DFT results

DFT-r2SCAN run on LiNH2SO3 (Pca21) finished: modulus of rigidity (G) = 14.0 GPa, E = 32.1 GPa, Poisson's ratio (μ) = 0.15, density = 2.02 g cm⁻³, modulus of hydrostatic compression = 15.1 GPa, universal anisotropic index = 0.81
r2SCAN+rVV10 run on C₇H₈N₂O₃S (P-1) finished: modulus of rigidity (G) = 7.7 GPa, E = 20.2 GPa, Poisson's ratio (μ) = 0.31, density = 1.68 g cm⁻³, modulus of hydrostatic compression = 13.8 GPa, universal anisotropic index = 3.2